Calculated properties

| Crystal | Space group | Method | Theoretical optical absorption onset relative to E<sub>g</sub> [eV] | Optical absorption edge at 10 μm⁻¹ (direct transitions only) [eV] | 589 nm absorption coefficient due to k-conserving transitions [per μm] | Maximum theoretical PV efficiency for a 0.5-micrometer-thick absorber (direct absorption only) [%] |
|---|---|---|---|---|---|---|
| KTl<sub>3</sub>In<sub>2</sub>I<sub>6</sub> | C2/m, No. 12 | r²SCAN+rVV10 shifted to the HSE06 gap | 0.09 | 3.10 | 0.00 | 11.5 |